Computed values

Compound, Space group, Functional, Result
LaPd4Sn12, Im-3, r²SCAN, average Bader charge of La 1.49 e; average Bader charge of Pd -0.87 e; average Bader charge of Sn 0.17 e
Pb3TeSe2, C2/c, r²SCAN+rVV10, average Bader charge of Pb 0.88 e; average Bader charge of Te -0.77 e; average Bader charge of Se -0.94 e
Ti3TaC2, R-3m, r²SCAN, average Bader charge of Ti 1.26 e; average Bader charge of Ta 0.56 e; average Bader charge of C -2.16 e
Rh4ScTi3, P4/mmm, r²SCAN, average Bader charge of Sc 1.56 e; average Bader charge of Ti 1.45 e; average Bader charge of Rh -1.48 e
Y2ZnO4, Fd-3m, r²SCAN, average Bader charge of Y 2.16 e; average Bader charge of Zn 1.33 e; average Bader charge of O -1.41 e
Y2MgGa2, P4/mbm, r²SCAN, average Bader charge of Y 1.52 e; average Bader charge of Mg 0.98 e; average Bader charge of Ga -2.01 e
BiGaMg6, Amm2, r²SCAN, average Bader charge of Ga -1.89 e; average Bader charge of Bi -2.27 e
Ag2Ga2SSe3, C2, r²SCAN, average Bader charge of Ag 0.37 e; average Bader charge of Ga 1.15 e; average Bader charge of Se -0.72 e; average Bader charge of S -0.88 e
Ni4P4V5, I4/m, r²SCAN, average Bader charge of V 1.03 e; average Bader charge of Ni -0.10 e; average Bader charge of P -1.19 e
Nb8RhTa2, C2/m, r²SCAN, average Bader charge of Ta -0.13 e; average Bader charge of Nb 0.21 e; average Bader charge of Rh -1.44 e
Ag3Pd12Rh, P4/mmm, r²SCAN, average Bader charge of Rh 0.16 e; average Bader charge of Pd -0.05 e; average Bader charge of Ag 0.15 e
Cu2GaGeLa, P4/nmm, r²SCAN, average Bader charge of La 1.53 e; average Bader charge of Cu -0.37 e; average Bader charge of Ga -0.14 e; average Bader charge of Ge -0.64 e
Co4Ga3Sc2, C2/m, r²SCAN, average Bader charge of Sc 1.46 e; average Bader charge of Co -0.56 e; average Bader charge of Ga -0.22 e
Ge4Sn2V6Y, P6/mmm, r²SCAN, average Bader charge of Y 1.57 e; average Bader charge of V 0.62 e; average Bader charge of Sn -0.41 e; average Bader charge of Ge -1.11 e
Rb2Fe2O(AsO4)2, Pnma, r²SCAN+U, average Bader charge of Rb 0.89 e; average Bader charge of Fe 1.97 e; average Bader charge of As 2.80 e; average Bader charge of O -1.26 e
P6Rb4Se18Th2, P-1, r²SCAN+rVV10, average Bader charge of Rb 0.83 e; average Bader charge of Th 2.23 e; average Bader charge of P 0.40 e; average Bader charge of Se -0.57 e
CaRu(PO4)2, C2/m, r²SCAN, average Bader charge of Ca 1.70 e; average Bader charge of Ru 2.01 e; average Bader charge of P 3.87 e; average Bader charge of O -1.43 e
Ru3Y4, I-43m, r²SCAN, average Bader charge of Y 1.43 e; average Bader charge of Ru -1.90 e
Al2Ta, Pnma, r²SCAN, average Bader charge of Ta -0.73 e; average Bader charge of Al 0.36 e
C8H6N2S6, P21/c, r²SCAN+rVV10, average Bader charge of C 0.05 e; average Bader charge of H 0.08 e; average Bader charge of N -1.29 e; average Bader charge of S 0.28 e
MnS2, P21/m, r²SCAN+rVV10, average Bader charge of Mn 1.33 e; average Bader charge of S -0.67 e
CaSb6Y5, C2/m, r²SCAN+rVV10, average Bader charge of Ca 1.40 e; average Bader charge of Y 1.74 e; average Bader charge of Sb -1.68 e
Au3Zn8, C2/m, r²SCAN, average Bader charge of Au -0.90 e; average Bader charge of Zn 0.34 e
P6Rh7Sr4, Im-3m, r²SCAN, average Bader charge of Sr 1.36 e; average Bader charge of Rh -0.30 e; average Bader charge of P -0.56 e